[r2SCAN+U] V₄CaO₁₀ (#25), neutral oxygen vacancy, site 2g at 0 0.35 0.89, O-rich: defect formation energy = 2.05 eV
[DFT (r2SCAN)] ScRu2 (P63/mmc), neutral Ru vacancy, site 6h at 0.83 0.66 0.25, Ru-rich: defect formation energy = 1.60 eV
[DFT (r2SCAN)] NiAs-type PtSb, neutral platinum vacancy, Pt-rich: defect formation energy = 0.67 eV
[r2SCAN+rVV10] tellurite (tellurium dioxide), neutral tellurium vacancy, Te-rich: defect formation energy = 5.74 eV